According to PBE+D3(BJ), GaB7N7P in Imm2 has a D_calc of 2.722 g/cc, a mean nearest-neighbor separation of 1.521 Å, a lattice parameter along the a axis of 2.632 Å, a cell length b of 26.34 Å, a c-axis lattice parameter of 4.830 Å and a Ga-site bond distance averaged over the first neighbor shell of 1.610 Å.